Crystal	Symmetry	System	Theory	Result
InGa2As3	Cc	(010) surface	r2SCAN+rVV10	γ<sub>surf</sub> 0.8 J m⁻²
Sc4In2O	I4/mmm	-	r2SCAN	elastic shear modulus 44 GPa; tensile modulus 111 GPa
chalcopyrite CuAlTe<sub>2</sub>	-	-	r2SCAN	high-frequency dielectric constant ε<sub>∞</sub> (r2SCAN) 8.58
ordered Mg<sub>0.5</sub>Zn<sub>0.5</sub>Te<sub>0.5</sub>S<sub>0.5</sub>	R3m	-	r2SCAN+rVV10	ρ<sub>calc</sub> 4.06 g cm⁻³; E<sub>hull</sub> (compound itself excluded from the hull) 80 meV/atom; E<sub>coh</sub> 3.31 eV/atom
ScIn<sub>3</sub>S<sub>6</sub>	I4<sub>1</sub>/amd	-	HSE06	V/N 24 A^3/atom
α-Ta5Si3	I4/mcm	-	r2SCAN	elastic shear modulus 146 GPa; tensile modulus 362 GPa
distorted 1T-NbTe<sub>2</sub>	-	scheme: MBD-FI, parts: layers	HSE06+TS (on r2SCAN+D4's structures)	HSE06+TS exfoliation energy 37.82 meV/Å²
ScAl7Ti8N16	P-1	-	r2SCAN	elastic shear modulus 201 GPa; tensile modulus 485 GPa
HfTaN2	P4/mmm	-	r2SCAN+rVV10	enthalpy of formation -1.5 eV/atom
MgZn3Se4	I-42m	-	r2SCAN+rVV10	elongation of the equilibrium crystal shape 1; flatness of the crystal's equilibrium form 1.02; percentage area of the main crystallographic form in the equilibrium habit 66 %; Wulff-averaged surface energy 0.57 J m⁻²; formation energy ΔE<sub>f</sub> for a 5 nm crystallite -0.863 eV/atom; sphericity of the Wulff shape 0.91
NiPd<sub>3</sub>	I4/mmm	-	r2SCAN	site magnetic moment (max.) 1.11 μB; magnetisation μ<sub>0M</sub> 0.40 T; absolute spin polarisation at the Fermi level 75 %; E(lowest non-FM order) − E(FM) 33 meV per magnetic atom
AgBi<sub>5</sub>Nb<sub>4</sub>O<sub>18</sub>	Cm	-	r2SCAN	high-frequency dielectric constant ε<sub>∞</sub> (r2SCAN) 5.84